Simulation summary

TaZrSrBaO6 (#129) (+0.75% shear deformation between [001] and [110]) was studied in r2SCAN meta-GGA, where its average DOS within approximately ±0.4 eV of the Fermi level equals 0.197 states/eV per atom, its strain energy equals 0.179 meV per atom and its τ equals 0.537 GPa.
Within DFT (PBEsol), PtZr4Si4 (#12) is found to have a ΔE_f of -1.1 eV/atom.
HfTi2CrN4 (#160) was studied in MACE-MPA-0 (machine-learned potential), where its atomic volume equals 10 Å^3/atom.
Ni6Fe5Mn (#65) was studied in DFT (PBEsol), where its net magnetic moment μ equals 1.6 μB per atom.